DFT results

Formula; Symmetry; Case; Method; Result
In2AlGaAsSb3; Amm2; -; LAK; mixing enthalpy with respect to Amm2 In2Ga2AsSb3 and Amm2 In2Al2AsSb3 7.516 meV atom⁻¹
FeBi2Se4; R-3m; free-standing 2D crystal, 1 layer; DFT (LDA); computed electronic band gap 0.00 eV